| compound | symmetry | functional | result | lab value |
|---|---|---|---|---|
| TlBa₂Br₅ | I4/mcm | r2SCAN+rVV10 | computed minimum direct band gap 4.16 eV | - |
| Be3Cl2F4 | C2/c | HSE06 | computed minimum direct band gap 8.03 eV | - |
| CsMgNbO4 | F-43m | r2SCAN | computed minimum direct band gap 4.65 eV | - |
| iron germanium sulfide (Fe₂GeS₄) | I4̄2m | r2SCANh | computed minimum direct band gap 2.29 eV; ρ 3.23 g cm⁻³ | Fe2GeS4 (Pnma): band gap = 1.36 eV (direct) |
| NaLi₃SiS₄ | Cc | r2SCANh | computed minimum direct band gap 4.85 eV; ρ 1.88 g cm⁻³; ΔE vs. competing phases 9 meV atom⁻¹ | - |
| CuMnWS₄ | P4̄2c | r2SCAN | computed minimum direct band gap 0.49 eV | - |
| Mg2NbN3 | Cmc21 | r2SCAN | computed minimum direct band gap 3.19 eV | - |
| CsZnAs | Cmcm | HSE06 | computed minimum direct band gap 1.73 eV | - |
| LuAlF₆ | Cmmm | r2SCAN | computed minimum direct band gap 7.63 eV | - |
| K2PtC2 | P-3m1 | HSE06 | computed minimum direct band gap 1.66 eV | - |
| Rb₂SnAs₂ | Ibam | HSE06 | computed minimum direct band gap 1.75 eV; ρ 3.93 g cm⁻³; ΔE vs. competing phases -38 meV atom⁻¹ | - |
| Eu₂(CN₂)F₂ | P3̄m1 | r2SCAN | computed minimum direct band gap 0.34 eV | - |
| RbPbSb | P4̄m2 | HSE06 | computed minimum direct band gap 0.68 eV | - |
| Mn2Fe(CN)6 | P-31m | r2SCAN | computed minimum direct band gap 3.27 eV | - |
| CsNa2Sb | Fm-3m | HSE06 | computed minimum direct band gap 1.36 eV | - |
| perovskite GdRhO₃ | - | r2SCAN | computed minimum direct band gap 1.09 eV | - |